Calculated properties

Formula	Symmetry	Case	Method	Remark	Result
monoclinic zirconium dioxide	-	substitutional Si on the Zr site, charge -1, spin 1/2, about C1 symmetry, nucleus: Si with 3 O at 1.66 to 1.69 Å, part of the defect and with the most spin	DD-PBE0 on HSE06 geometries	the isotropic part lacks core polarization	isotropic hyperfine constant a(²⁹Si) -1626 MHz; anisotropic part b of the silicon-29 hyperfine interaction (where A∥ = a + 2b) -59.6 MHz
(CH3)3CNH adsorbate on Mo(110)	-	-	rev-vdW-DF2	this method missed its lab check	formation energy w.r.t. CH4(g) + NH3(g) + H2(g) 1.09 eV
amorphous oxide with a metal composition of In:Ga:Zn = 1:3:6	-	Zn atom (bonded to 5 O; 3.39 Å from the defect) at an O vacancy (charge +2; the missing O was bonded to 1 Ga and 3 Zn; nearest metals Zn at 1.9 Å, Zn at 2.4 Å, Ga at 2.8 Å, Zn at 3.0 Å and Zn at 3.1 Å)	HSE06 on r2SCAN geometries	such values missed their lab check; a learned potential made the glass	zinc-67 quadrupolar coupling C_Q 13.5 MHz
CuAu-ordered GaAlAs2	P-4m2	substitutional Co on the Al site, ordered alloy, chemical potentials referenced to the elemental phases	r2SCAN with HSE06 band edges	not checked against measurements	midgap formation energy 1.72 eV; equilibrium charge state for a mid-gap Fermi level -1 e
otherwise H-covered Si(001)-2×1	-	band of the antisymmetric Si-H stretch of SiH2 bonded to Cl and Sn (one mode per cell) at the reacting site after the step SiH2Cl2(g) → SiH2Cl* + Cl* (at the two atoms of one dimer (bare Si and bare Sn)), 2.4 nm² cell	DFT-PBEsol	not checked against measurements; the product may have lower forms	absolute IR intensity A per cell (E-field perpendicular to the surface) 3.2 km/mol
P21/c monoclinic phase of ZrO2 with Sc dopants at 6.25% of cation sites and charge-neutralizing O vacancies at 1.56% of sites	-	in-plane lattice fixed to the polar phase's (001) plane at -2% biaxial strain, most stable orientation of this phase, one Zr30Sc2O63 special quasirandom structure	DFT-PBEsol	not checked against measurements	energy referenced to the polar Pca21 film -39.3 meV per formula unit
WCl5 + F⁺ + 2e⁻ channel in the electron ionization of gas-phase WFCl5	-	-	PBE0-D3(BJ)//ωB97X-D3(BJ)	not checked against measurements	0 K thermochemical limit for the reaction 21.15 eV
amorphous ternary oxide containing indium and gallium in a mole ratio of 3 to 1	-	O atom (bonded to 4 In; 3.39 Å from the defect) at interstitial H (charge -1; as a hydroxyl; nearest metals In at 2.6 Å, In at 2.6 Å, In at 2.6 Å, In at 2.8 Å and In at 3.1 Å)	DFT-r2SCAN	such values missed their lab check; a learned potential made the glass; it may ionize in a larger cell; metals trap two of the electrons, and in HSE06 such forms are almost never as stable as charge +1; includes a lasting rearrangement of the glass	¹⁷O quadrupolar coupling constant C_Q -3.58 MHz; electric field gradient asymmetry parameter 0.52